Q: What does PBEsol give for platinum cobalt silicide (PtCoSi$_{4}$) (#166)?
A: The volume is 14.1 Å³ per atom.